SevenNet-l3i5+D3(BJ) (machine-learned potential) predicts that Mg₂CdHgTe₄ (space group #156) has a single-crystal elastic constant C44 of 9.21 GPa, a VRH Poisson's ratio of 0.379, a polycrystalline longitudinal sound velocity of 3.084 km/s, a speed of sound (shear waves, polycrystal) of 1.363 km/s and a θD from elastic constants of 141.2 K.
SevenNet-l3i5 (machine-learned potential) gives InAsO₂ (space group #166) a single-crystal elastic constant C44 of 28.29 GPa, a VRH Poisson's ratio of 0.411, a polycrystalline longitudinal sound velocity of 5.868 km/s, a speed of sound (shear waves, polycrystal) of 2.281 km/s and a θD from elastic constants of 308.7 K.
MACE-MPA-0 (machine-learned potential) gives HfNb₂Ti₃N₆ (space group #149) a single-crystal elastic constant C44 of 106.4 GPa, a VRH Poisson's ratio of 0.302, a polycrystalline longitudinal sound velocity of 7.816 km/s, a speed of sound (shear waves, polycrystal) of 4.162 km/s and a θD from elastic constants of 629.6 K.
PET-OMAD-S (machine-learned potential) predicts that CaGa₂Si₂ (space group #194) has a single-crystal elastic constant C44 of 22.97 GPa, a VRH Poisson's ratio of 0.316, a polycrystalline longitudinal sound velocity of 4.846 km/s, a speed of sound (shear waves, polycrystal) of 2.513 km/s and a θD from elastic constants of 306.8 K.
SevenNet-l3i5 (machine-learned potential) gives SrPtGa (space group #194) a single-crystal elastic constant C44 of 18.96 GPa, a VRH Poisson's ratio of 0.391, a polycrystalline longitudinal sound velocity of 3.203 km/s, a speed of sound (shear waves, polycrystal) of 1.356 km/s and a θD from elastic constants of 156.3 K.
SevenNet-0 (machine-learned potential) predicts that Cd₂BiSbO₆ (space group #148) has a single-crystal elastic constant C44 of 49.48 GPa, a VRH Poisson's ratio of 0.316, a polycrystalline longitudinal sound velocity of 4.911 km/s, a speed of sound (shear waves, polycrystal) of 2.549 km/s and a θD from elastic constants of 346.1 K.
PET-MAD-S 1.6 (machine-learned potential) gives Sr₂Ag₂SiGe (space group #99) a single-crystal elastic constant C44 of 31.41 GPa, a VRH Poisson's ratio of 0.270, a polycrystalline longitudinal sound velocity of 3.889 km/s, a speed of sound (shear waves, polycrystal) of 2.184 km/s and a θD from elastic constants of 248.4 K.
MACE-MPA-0 (machine-learned potential) predicts that Hf2NSe (space group R3m) has a single-crystal elastic constant C44 of 88.57 GPa, a VRH Poisson's ratio of 0.281, a polycrystalline longitudinal sound velocity of 4.840 km/s, a speed of sound (shear waves, polycrystal) of 2.673 km/s and a θD from elastic constants of 356.2 K.
SevenNet-0 (machine-learned potential) predicts that InTi₂AlSb₄ (space group #160) has a single-crystal elastic constant C44 of 5.30 GPa, a VRH Poisson's ratio of 0.454, a polycrystalline longitudinal sound velocity of 3.101 km/s, a speed of sound (shear waves, polycrystal) of 0.902 km/s and a θD from elastic constants of 99.54 K.
MACE-MPA-0 (machine-learned potential) gives Hf4CuGa (space group I422) a single-crystal elastic constant C44 of 49.70 GPa, a VRH Poisson's ratio of 0.352, a polycrystalline longitudinal sound velocity of 3.717 km/s, a speed of sound (shear waves, polycrystal) of 1.775 km/s and a θD from elastic constants of 222.0 K.
DFT-LDA gives Sc2AgSn (space group Fm-3m) a single-crystal elastic constant C44 of 59.12 GPa and a VRH Poisson's ratio of 0.355.
GGA-PBEsol gives LuScAl₂O₆ (space group #146) a single-crystal elastic constant C44 of 100.6 GPa, a max. Γ phonon freq. (computed cell) of 717.2 cm^-1, a mixing energy relative to LuSc₃O₆ and LuAl₃O₆ in the R3 structure of -20.46 meV atom⁻¹, a VRH Poisson's ratio of 0.258, a polycrystalline longitudinal sound velocity of 7.071 km/s and a speed of sound (shear waves, polycrystal) of 4.037 km/s.
PET-OMat-S (machine-learned potential) gives CsKLiSb (space group R3m) a single-crystal elastic constant C44 of 2.50 GPa, a VRH Poisson's ratio of 0.267, a polycrystalline longitudinal sound velocity of 1.955 km/s, a speed of sound (shear waves, polycrystal) of 1.102 km/s and a θD from elastic constants of 104.0 K.
PET-MAD-S 1.6 (machine-learned potential) gives V₄Rh₄Ga₂BiSb (space group #82) a single-crystal elastic constant C44 of 42.46 GPa, a VRH Poisson's ratio of 0.374, a polycrystalline longitudinal sound velocity of 4.907 km/s, a speed of sound (shear waves, polycrystal) of 2.202 km/s and a θD from elastic constants of 285.1 K.
GGA-PBEsol gives SrCrF₆ (space group #149) a single-crystal elastic constant C44 of 30.28 GPa, a maximum local spin moment of 1.903 Bohr magnetons, a VRH Poisson's ratio of 0.349, a polycrystalline longitudinal sound velocity of 3.846 km/s, a speed of sound (shear waves, polycrystal) of 1.853 km/s and a θD from elastic constants of 249.0 K.
EAM (force field) gives WPt3Cu2 (space group P4/mmm) (remark: doubtful: it relaxed to a cell whose proportions differ from the given one's by over 8%) a single-crystal elastic constant C44 of 75.90 GPa, a VRH Poisson's ratio of 0.378, a polycrystalline longitudinal sound velocity of 3.840 km/s, a speed of sound (shear waves, polycrystal) of 1.701 km/s and a θD from elastic constants of 236.7 K.